First-principles data

We ran DFT (PBEsol) on rutile WO<sub>2</sub> and found that its density of states within about 0.4 eV of the Fermi level is 0.280 states/eV per atom.

When a neutral Sb-on-S antisite in Ba4SbS2 (space group P21/m) (28-atom cell, from the pure elements) is calculated with HSE06 hybrid DFT (remark: doubtful: it includes the strain energy of another functional's geometry), the defect formation energy is 1.65 eV.

We ran r2SCAN meta-GGA on a (110) slab of GdCu (approximately 12 Å thick, with Mg on the outermost Cu sites) and found that its work function is 3.82 eV.

When a (100) slab of LaPtAuAl<sub>2</sub> (around 9 Å in thickness, indices relative to the ordered structure's axes, outermost Al exchanged for Ga) is calculated with HSE06 hybrid DFT, the computed band gap is 0.00 eV.

When Au substituting for Ni (6-fold site) in CaNi5In (space group C2/m) (1 in 30) is calculated with DFT (PBEsol), the substitution energy is -0.25 eV.

We ran r2SCAN meta-GGA on a neutral F monovacancy (V<sub>F</sub>) in SrCuF<sub>4</sub> (space group I4/mcm) (24-atom supercell, elemental reference states) and found that its defect formation energy is 4.35 eV.

When a neutral Te monovacancy (V<sub>Te</sub>) (site 2 of 2) in Ta<sub>2</sub>WSe<sub>4</sub>Te<sub>2</sub> (space group P3m1) (36-atom host supercell) is calculated with r2SCAN meta-GGA (remark: doubtful: the cells may differ in a second way, such as a distortion that only some of them made, so their differences needn't come from the stated change), the density of states within about 0.4 eV of the Fermi level is 0.471 states/eV per atom.

We ran r2SCAN+D3(BJ) on the TiPdSi (010) surface (space group Pnma) (7.5 Å slab) and found that its computed band gap is 0.00 eV.